Calculated properties

crystal & space group & theory & thermal expansion coefficient along the c axis at 300 K from a machine-learned potential [ppm/°C] \\
\hline
MnB2O4 & I-4 & PET-OMat, quasi-harmonic to first order, on a structure that the potential relaxed and DFT didn't & 11.5 \\
LaMgAl2 & Cmcm & a learned potential, quasi-harmonic to first order, on a structure that the potential relaxed and DFT didn't & 11.1 \\
MgHgTe2 & I-42d & a learned potential, quasi-harmonic to first order, on a structure that the potential relaxed and DFT didn't & 2.8 \\